First-principles data

r2SCAN+rVV10 with HSE06 band edges run on R3m BaTiO3(11-20) on P42/mnm SnO2(110), fit 3 finished: E_v(BaTiO3) - E_v(SnO2) = 0.303 eV, E_c(BaTiO3) - E_c(SnO2) = 1.12 eV
r2SCAN+rVV10 with HSE06 band edges run on hexagonal perovskite Ba5Ta4O15(0001) covered by γ-Mg2GeO4(111) finished: E_v(Mg2GeO4) - E_v(Ba5Ta4O15) = 0.905 eV, E_c(Mg2GeO4) - E_c(Ba5Ta4O15) = 1.81 eV